Within DFT (r2SCAN), PtSrSbF [P4/nmm, No. 129] is found to have a net spin moment of 0.00 Bohr magnetons per atom. Within r2SCAN+rVV10, PdNaCs2Cl6 [P4/mmm, No. 123] is found to have a net spin moment of 0.00 Bohr magnetons per atom.